Computed values

When Ta(NMe2)5 adsorbed on amorphous SiO2 with 4.1 Si-CH3 per nm² (coverage 0.69 per nm², intact) is calculated with r2SCAN+rVV10 (remark: one small patch, and a learned potential made the glass), the distortion energy of the surface on adsorption is 0.08 eV, the adsorbate contribution to the deformation energy is 0.09 eV, the interaction energy of adsorbate and substrate frozen in their adsorbed geometries is -0.84 eV and the dispersion component of the adsorption energy from the nonlocal correlation functional is -0.69 eV.

We ran r2SCAN+rVV10 on NH₂ adsorbed on amorphous HfO₂ with 6.7 F per nm² (coverage 0.84 × 10¹⁴ cm⁻², molecular state) (remark: one small patch, and a learned potential made the glass; the surface is metastable, as it has a lower form; a bond of the surface opens) and found that its distortion energy of the surface on adsorption is 0.22 eV, its adsorbate contribution to the deformation energy is 0.05 eV, its interaction energy of adsorbate and substrate frozen in their adsorbed geometries is -1.63 eV, its dispersion component of the adsorption energy from the nonlocal correlation functional is -0.11 eV, its change in vibrational zero-point energy (ZPE) due to adsorption is 0.12 eV and its largest harmonic wavenumber of the adsorbed species is 3543 cm⁻¹.

When Si(100)-(2×1) with one Cl on each dimer atom and adsorbed BH₃ (coverage 0.85 × 10¹⁴ cm⁻², molecular state) is calculated with r2SCAN+rVV10 (remark: at best metastable, as a reacted form is lower in r2SCAN+rVV10), the distortion energy of the surface on adsorption is 0.25 eV, the adsorbate contribution to the deformation energy is 0.17 eV, the interaction energy of adsorbate and substrate frozen in their adsorbed geometries is -0.76 eV, the dispersion component of the adsorption energy from the nonlocal correlation functional is -0.19 eV, the change in vibrational zero-point energy (ZPE) due to adsorption is 0.12 eV and the largest harmonic wavenumber of the adsorbed species is 2639 cm⁻¹.

When Y(EtCp)3 adsorbed on hydroxylated α-Al2O3(0001), with 15.3 bridging OH per nm² (coverage 0.73 × 10¹⁴ cm⁻², molecular state) is calculated with r2SCAN+rVV10, the distortion energy of the surface on adsorption is 0.02 eV, the adsorbate contribution to the deformation energy is 0.13 eV, the interaction energy of adsorbate and substrate frozen in their adsorbed geometries is -1.20 eV and the dispersion component of the adsorption energy from the nonlocal correlation functional is -0.79 eV.